a substitutional In impurity at a lattice site 4.3 Å beneath the (111) surface of Rh was studied in BEEF-vdW on rescaled rev-vdW-DF2 geometries (remark: the same calculation in rev-vdW-DF2 missed its lab check on pure metals), where its substitutional incorporation energy (In source: gaseous InH₃ minus 3/2 H₂, Rh sink: crystalline Rh) equals -2.17 eV. Within BEEF-vdW on rescaled rev-vdW-DF2 geometries, In substituting for one Ru atom 2.3 Å beneath the stepped Ru(101̄5) surface (remark: the same calculation in rev-vdW-DF2 missed its lab check on pure metals) is found to have a substitutional incorporation energy (In source: gaseous InH₃ minus 3/2 H₂, Ru sink: crystalline Ru) of -1.13 eV and a segregation energy E_seg with respect to the same type of site at a depth of 3.9 Å (negative if this site is favoured) of -0.02 eV. Cl in place of one Si atom in the top plane of the Si-terminated C54-TiSi2(111) surface (axes a < b < c, Cl relaxes off the site) was studied in rev-vdW-DF2 (remark: this method missed its lab check on pure metals; the clean surface is partly reconstructed), where its reaction energy for substituting Cl for Si, consuming HCl(g) and yielding ½ H₂(g) and Si(s) equals -1.13 eV and its segregation energy E_seg with respect to the same type of site at a depth of 4.4 Å (negative if this site is favoured) equals -3.05 eV. substitutional Si on the Ni site 1.7 Å beneath the Ni/Si-terminated (111) surface of NiSi (shortest axis b, longest axis c) was studied in RPBE on rescaled rev-vdW-DF2 geometries (remark: the same calculation in rev-vdW-DF2 missed its lab check on pure metals; metastable, as the impurity lies lower away from the site), where its reaction energy for substituting Si for Ni, consuming solid Si and forming ferromagnetic solid Ni equals 1.92 eV and its segregation energy E_seg with respect to the same type of site at a depth of 4.0 Å (negative if this site is favoured) equals -0.35 eV. Within BEEF-vdW on rescaled rev-vdW-DF2 geometries, a single O_Co defect in the first atomic layer of CoSi₂(110) (Co/Si termination) (O displaced from the lattice site after relaxation) (remark: the same calculation in rev-vdW-DF2 missed its lab check on pure metals) is found to have a substitution energy E_sub with μ_O = E(H₂O) − E(H₂) in the gas phase and μ_Co from FM bulk Co of 0.20 eV and a segregation energy E_seg with respect to the same type of site at a depth of 3.8 Å (negative if this site is favoured) of -1.72 eV. a substitutional Br impurity at a lattice site 4.4 Å beneath the (110) surface of Mo was studied in r2SCAN+rVV10 on rescaled rev-vdW-DF2 geometries (remark: the same calculation in rev-vdW-DF2 missed its lab check on pure metals), where its reaction energy for substituting Br for Mo, consuming HBr(g) and yielding ½ H₂(g) and Mo(s) equals 3.87 eV. Zn replacing one Si atom in the outermost atomic layer of the Si-terminated (112) surface of tetragonal MoSi₂ was studied in rev-vdW-DF2 (remark: this method missed its lab check on pure metals), where its substitution energy of Zn for Si relative to bulk Zn and bulk Si equals 0.08 eV and its segregation energy E_seg with respect to the same type of site at a depth of 4.4 Å (negative if this site is favoured) equals -1.11 eV. Within BEEF-vdW on rescaled rev-vdW-DF2 geometries, substitutional Ge at the Ta site 3.3 Å below the Si-terminated TaSi₂(101̄2) surface (remark: the same calculation in rev-vdW-DF2 missed its lab check on pure metals; metastable, as a structure with a displaced host atom lies lower) is found to have a substitution energy of Ge for Ta relative to bulk Ge and bulk Ta of 4.13 eV and a segregation energy E_seg with respect to the same type of site at a depth of 4.2 Å (negative if this site is favoured) of -0.37 eV. substitutional N on one Si site 5.3 Å below the Si-terminated ZrSi₂(021) surface (axes c < a < b) was studied in RPBE on rescaled rev-vdW-DF2 geometries (remark: the same calculation in rev-vdW-DF2 missed its lab check on pure metals), where its substitutional incorporation energy (N source: gaseous NH₃ minus 3/2 H₂, Si sink: crystalline Si) equals 3.29 eV. Within BEEF-vdW on rescaled rev-vdW-DF2 geometries, one In atom filling a single Co vacancy 0.1 Å beneath the Co/Si-terminated (100) facet of CoSi (In displaced from the lattice site after relaxation) (remark: the same calculation in rev-vdW-DF2 missed its lab check on pure metals; the clean slab may be magnetic) is found to have an energy to replace one cobalt atom with indium, referred to gaseous InH₃ less 3/2 H₂ and to ferromagnetic solid cobalt of -1.60 eV. a substitutional Zn atom in the top layer of W(110) was studied in RPBE on rescaled rev-vdW-DF2 geometries (remark: the same calculation in rev-vdW-DF2 missed its lab check on pure metals), where its substitution energy of Zn for W relative to bulk Zn and bulk W equals -0.17 eV and its segregation energy E_seg with respect to the same type of site at a depth of 4.4 Å (negative if this site is favoured) equals -1.33 eV. Sn_Ta substitutional defect in amorphous Ta₄N₅ (avg. over sites) was studied in RPBE on r2SCAN geometries (remark: not checked against measurements; a learned potential made the glass), where its substitutional defect formation energy (bulk Sn and bulk Ta reservoirs) equals 3.22 eV. substitutional Sb on one Si site 4.1 Å below the Si-terminated NbSi₂(101̄2) surface was studied in rev-vdW-DF2 (remark: this method missed its lab check on pure metals), where its substitutional incorporation energy (Sb source: gaseous SbH₃ minus 3/2 H₂, Si sink: crystalline Si) equals -0.12 eV. indium substituted for one titanium atom lying 4.2 Å beneath the aluminum-terminated (110) surface of gamma TiAl (indices in the basis of the four-atom cell's lattice vectors) was studied in r2SCAN+rVV10 on rescaled rev-vdW-DF2 geometries (remark: the same calculation in rev-vdW-DF2 missed its lab check on pure metals; the slab may have a lower magnetic state), where its substitutional incorporation energy (In source: gaseous InH₃ minus 3/2 H₂, Ti sink: crystalline Ti) equals -1.15 eV. Within rev-vdW-DF2, one Ir atom filling a single Ni vacancy 0.2 Å beneath the Al/Ni-terminated (110) facet of NiAl (remark: this method missed its lab check on pure metals) is found to have a reaction energy for substituting Ir for Ni, consuming solid Ir and forming ferromagnetic solid Ni of -0.53 eV and a segregation energy E_seg with respect to the same type of site at a depth of 4.2 Å (negative if this site is favoured) of -0.15 eV. a substitutional Mg impurity at a lattice site 4.4 Å beneath the (111) surface of Ir was studied in RPBE on rescaled rev-vdW-DF2 geometries (remark: the same calculation in rev-vdW-DF2 missed its lab check on pure metals), where its substitution energy of Mg for Ir relative to bulk Mg and bulk Ir equals -0.47 eV. Sc in place of one Ru atom 1.3 Å below the Al-terminated RuAl(100) surface was studied in BEEF-vdW on rescaled rev-vdW-DF2 geometries (remark: the same calculation in rev-vdW-DF2 missed its lab check on pure metals), where its substitution energy of Sc for Ru relative to bulk Sc and bulk Ru equals 1.03 eV and its segregation energy E_seg with respect to the same type of site at a depth of 4.3 Å (negative if this site is favoured) equals 0.77 eV. Within BEEF-vdW on rescaled rev-vdW-DF2 geometries, Ta_Si in WSi₂(112) (tetragonal phase, Si termination, depth 0.5 Å) (remark: the same calculation in rev-vdW-DF2 missed its lab check on pure metals) is found to have a substitution energy of Ta for Si relative to bulk Ta and bulk Si of 1.16 eV and a segregation energy E_seg with respect to the same type of site at a depth of 4.4 Å (negative if this site is favoured) of -0.41 eV. Within BEEF-vdW on rescaled rev-vdW-DF2 geometries, O in place of one Ti atom 0.2 Å below the Si/Ti-terminated Ti5Si3(0001) surface (O relaxes off the site) (remark: the same calculation in rev-vdW-DF2 missed its lab check on pure metals) is found to have an energy to replace one titanium atom with oxygen, using gaseous H₂O minus H₂ as the source and solid titanium as the sink of -1.29 eV. Ru in place of one Sc atom 2.6 Å below the Sc-terminated ScSi(010) surface (axes c < a < b) was studied in rev-vdW-DF2 (remark: this method missed its lab check on pure metals), where its substitution energy of Ru for Sc relative to bulk Ru and bulk Sc equals 2.00 eV. C in place of one Pd atom in the top plane of the Pd(111) surface (C relaxes off the site) was studied in r2SCAN+rVV10 on rescaled rev-vdW-DF2 geometries (remark: the same calculation in rev-vdW-DF2 missed its lab check on pure metals), where its ΔE_sub for C replacing Pd, with μ(C) = E(CH₄, gas) − 2 E(H₂, gas) and μ(Pd) = E(solid Pd) per atom equals 2.27 eV and its segregation energy E_seg with respect to the same type of site at a depth of 4.5 Å (negative if this site is favoured) equals -0.52 eV. Ge in place of one Mo atom 0.6 Å below the Si-terminated Mo3Si(110) surface was studied in rev-vdW-DF2 (remark: this method missed its lab check on pure metals), where its substitution energy of Ge for Mo relative to bulk Ge and bulk Mo equals 0.94 eV and its segregation energy E_seg with respect to the same type of site at a depth of 4.1 Å (negative if this site is favoured) equals -0.74 eV. a substitutional Ge impurity at a lattice site 3.7 Å beneath the (110) surface of Cu was studied in r2SCAN+rVV10 on rescaled rev-vdW-DF2 geometries (remark: the same calculation in rev-vdW-DF2 missed its lab check on pure metals), where its substitution energy of Ge for Cu relative to bulk Ge and bulk Cu equals 0.03 eV. Within RPBE on rescaled rev-vdW-DF2 geometries, Ga in place of one Si atom in the top plane of the Ru/Si-terminated CsCl-type RuSi(110) surface (remark: the same calculation in rev-vdW-DF2 missed its lab check on pure metals) is found to have a substitutional incorporation energy (Ga source: gaseous GaH₃ minus 3/2 H₂, Si sink: crystalline Si) of -1.23 eV and a segregation energy E_seg with respect to the same type of site at a depth of 4.2 Å (negative if this site is favoured) of -0.61 eV.